| formula | case | theory | remark | result |
|---|---|---|---|---|
| monolayer of PtSe2 atop a polar Ga2Se3 monolayer isostructural with α-In2Se3 | 1×1 on 1×1 cells, the polar layer strained to fit, the polar layer's dipole towards PtSe2, which lies on its fourfold side | optB86b-vdW | not checked against measurements | energy of the PtSe2 conduction band bottom minus the vacuum energy under the polar layer -5.372 eV |
| wz-GaN with a cation-site Y concentration of 8.33% | (0001) film at +1% biaxial strain, one quasi-random Ga44Y4N48 cell, lowest unconstrained path found for polarization reversal in 48 formula units | r2SCAN+rVV10 | - | V‡ per cation site 24.23 Å^3; lattice parameter ratio c/a of the transition-state structure 1.609; computed E_gap (at the transition state) 2.01 eV |
| OH-terminated amorphous Al2O3 (7.2 OH nm⁻²) | reaction OH* + tBuCOOH → O2CtBu* + H2O (tBuCOOH = pivalic acid), 1.11 nm² cell, gas at 10 Pa | transition-state theory on HSE06-D3(BJ)//r2SCAN+rVV10 | r2SCAN+rVV10 missed its lab check on sticking probabilities; includes a surface proton's move; one patch of a glass that a learned potential made; the slab has a lower form; with estimated vibrations | log10[k(250 °C)/s⁻¹] for the adsorbed precursor state reacting 8.8 |
| Ga2O3 with an amorphous structure | H atom (neighbours Ga at 1.57 Å (which has 4 O); nearest O at 2.27 and 2.41 Å) at interstitial H (charge -1; as H on metal; nearest metals Ga at 1.6 Å, Ga at 2.3 Å, Ga at 2.6 Å, Ga at 2.7 Å and Ga at 3.1 Å) | r²SCAN | such values missed their lab check, which had only other elements; a learned potential made the glass; usually not the lowest form at this charge; includes a lasting rearrangement of the glass | ²H quadrupolar coupling constant (C_Q) 0.071 MHz; EFG asymmetry parameter η 0.18 |
| CH3C(C)C adsorbed on the Ru(0001) surface | - | r2SCAN+rVV10//rev-vdW-DF2 | the same calculation in rev-vdW-DF2 missed its lab check | formation energy relative to CH4(g) and H2(g) 3.98 eV |
| amorphous oxide of In and Zn in the atomic ratio 2:1 | O atom (of a hydroxyl; neighbours In at 2.22 Å (which has 6 O), In at 2.24 Å (6 O), In at 2.65 Å (6 O); H at 0.974 Å; 0.97 Å from the defect) at interstitial H (charge -1; as a hydroxyl; nearest metals Zn at 2.6 Å, In at 2.7 Å, In at 2.8 Å, Zn at 2.9 Å and In at 3.1 Å) | HSE06 on r2SCAN geometries | such values missed their lab check; a learned potential made the glass; it may ionize in a larger cell; metals trap two of the electrons, and in HSE06 such forms are almost never as stable as charge +1 | ¹⁷O quadrupolar coupling constant C_Q -5.72 MHz; EFG asymmetry parameter η 0.05 |
| gas-phase reaction SiHF3 → SiF2 + HF | - | PBE0-D3(BJ) | the same calculation in ωB97M-V missed its lab check on main-group barriers | activation enthalpy of an individual reaction step at 298 K 348.6 kJ/mol; transition-state entropy relative to reactants at 298 K and 1 bar, one step 18 J/(mol K) |
| gaseous NiBr(NH2) | name: amidobromonickel | CCSD(T)//ωB97X-D3(BJ) | not checked against measurements; lacks the spin-orbit correction | IP_vert 9.67 eV |
| A15 Nb3Te | r2SCAN structure | HSE06 + Boltzmann transport with a constant mean free path | not checked against measurements | three-axis average of the transverse orbital MR at a field-mean free path product of 100 T nm 1.5 %; three-axis average of the transverse orbital MR at a field-mean free path product of 1000 T nm 32 %; ordinary (orbital) longitudinal magnetoresistance averaged over three axes at a field–mean-free-path product of 100 T nm 0.29 %; ordinary (orbital) longitudinal magnetoresistance averaged over three axes at a field–mean-free-path product of 1000 T nm 4.3 % |
| gaseous CdMe | name: methylcadmium | ωB97M-V//ωB97X-D3(BJ) | - | E(cation, optimized) − E(cation, neutral geometry) -0.07 eV; energy change of the anion on relaxation from the neutral geometry -0.05 eV |
| an O vacancy in amorphous In-Ga-Zn oxide (In:Ga:Zn = 1:2:1) | mean over 3 sites with 2 In + 1 Ga around the O site | HSE | a learned potential made the glass; not checked against measurements | minimum single-hop barrier for vacancy migration, q = +2 0.44 eV |
| gaseous CClBr2 | name: dibromochloromethyl radical | ωB97X-D3(BJ) | - | ZPE 0.173 eV |